According to r²SCAN with spin-orbit coupling, ΔSCF, LiLa3Ta2O8F4 [C2/c] (ion: Bi3+, site: La1) has a Stokes shift ΔS for Bi³⁺ ions of 1.56 eV.